Compound & Symmetry & System & expt. & Method & Result \\
\hline
CrTiF5 & C2/c & - & - & r2SCAN+rVV10 & density 3.48 g/cm³; energy above competing phases 44 meV/atom; cohesive energy 5.12 eV/atom \\
InBaCsTe₃ & No. 63 & - & - & DFT-PBE & volume 47.5 Å³ per atom \\
Te & No. 142 & - & Te (amorphous): formation enthalpy = 2.7 kcal/mol (298 K, relative to crystalline Te) & DFT-PBE & formation energy 0.08 eV per atom \\
Mo₂NiK₂O₈ & No. 64 & - & - & r2SCAN+U & net magnetic moment 0.00 μB per atom \\
SnEuK₂I₆ & No. 5 & - & - & DFT-r2SCAN & volume 47.6 Å³ per atom \\
RuCoSbO₆ & No. 102 & - & - & r2SCAN+U & density 6.39 g/cm³ \\
AlMnY & No. 38 & - & - & DFT-r2SCAN & net magnetic moment 0.02 μB per atom \\
MnSbO₃ & No. 15 & - & - & DFT-PBE & net magnetic moment 0.80 μB per atom \\
MnCuF₄ & No. 2 & - & - & DFT-r2SCAN & net magnetic moment 0.67 μB per atom \\
Ni₅Fe₂Si & No. 123 & - & - & DFT-r2SCAN & formation energy -0.24 eV per atom \\
IrInS & No. 31 & - & - & DFT-r2SCAN & formation energy -0.36 eV per atom \\
MgCN₂ & No. 166 & compare: mixture & formation enthalpy = -61 kcal/mol (298 K) & DFT-PBE & volume in PBE 11.20 Å³ per atom; formation energy in PBE -0.597 eV per atom \\
CsTl2F3 & P31 & - & - & DFT-r2SCAN & volume 24.6 Å³ per atom \\
La₅As₂Te & No. 140 & - & - & DFT-PBE & volume 29.8 Å³ per atom \\
Mn2CuH4 & Fd-3m & - & - & DFT-r2SCAN & density 5.67 g/cm³; cohesive energy 2.74 eV/atom; states at Fermi level 0.34 per eV per atom \\
GaCsSe₂-mC16 & - & - & - & HSEsol & net magnetic moment 0.00 μB per atom \\